Simulation summary

compound	space group	theory	result	experimental value
tetragonal Al2IrW4	I4/mmm	SCAN	density 15.74 g/cm³; states at Fermi level 0.44 per eV per atom	-
orthorhombic AlGeTi	Cmmm	r2SCAN meta-GGA	density 5.18 g/cm³; cohesive energy 4.40 eV/atom; states at Fermi level 0.56 per eV per atom	-
monoclinic GePbSnTe3	Cm	r2SCAN meta-GGA	density 6.68 g/cm³; energy above competing phases 32 meV/atom; cohesive energy 3.04 eV/atom	-
rhombohedral Pd2Te3	R-3m	r²SCAN+rVV10	density 8.39 g/cm³; energy above competing phases 21 meV/atom; cohesive energy 3.62 eV/atom; states at Fermi level 0.35 per eV per atom	-
triclinic O13P2W3	P-1	r²SCAN+rVV10	density 5.48 g/cm³; energy above competing phases 7 meV/atom; cohesive energy 6.19 eV/atom; states at Fermi level 0.14 per eV per atom	-
monoclinic O4SbTa	C2/c	r2SCAN meta-GGA	density 7.69 g/cm³; energy above competing phases 124 meV/atom; cohesive energy 5.94 eV/atom	O4SbTa (stibiotantalite, Pna21): density 7.53 g/cm³ (calculated from X-ray cell)
rhombohedral Ga11Na2O17	R-3m	r2SCAN meta-GGA	density 5.17 g/cm³; energy above competing phases 50 meV/atom; cohesive energy 4.73 eV/atom; states at Fermi level 0.04 per eV per atom	-
rhombohedral O6Rb2TeW	R3m	r2SCAN meta-GGA	density 5.97 g/cm³; energy above competing phases 73 meV/atom; cohesive energy 4.79 eV/atom	-
tetragonal O3SnTi	-	r2SCAN meta-GGA	density 5.37 g/cm³; energy above competing phases 94 meV/atom; cohesive energy 5.76 eV/atom	-
monoclinic BeNO2P	Cc	r2SCAN meta-GGA	density 2.96 g/cm³; energy above competing phases 86 meV/atom; cohesive energy 5.51 eV/atom	-
orthorhombic O4Sc3	Cmcm	r2SCAN meta-GGA	density 4.26 g/cm³; cohesive energy 6.97 eV/atom; states at Fermi level 0.199 per eV per atom	-
orthorhombic GeTe	Pnma	r2SCAN meta-GGA	density 5.57 g/cm³; cohesive energy 3.08 eV/atom	GeTe (R3m): density 6.19 g/cm³ (298 K), cohesive energy 589 kJ/mol, or 3.05 eV per atom (heats of formation)